DFT results

The (110) facet of HfZr4C4N (space group I4/mmm, No. 139) (thickness t = 9.3 Å) was studied in DFT-r2SCAN, where its density of states within about 0.2 eV of the Fermi level equals 0.157 states/eV per atom.
Fe2Pd7 (space group Fmmm, No. 69) was studied in DFT-PBEsol, where its density of states within about 0.2 eV of the Fermi level equals 0.794 states/eV per atom, its spin polarisation near the Fermi level equals -47.78 %, its shear modulus (Hill average) equals 71.14 GPa, its Young's modulus (Hill average) equals 190.4 GPa, its largest spin moment on one atom equals 3.231 μB and its Poisson's ratio (Hill average) equals 0.338.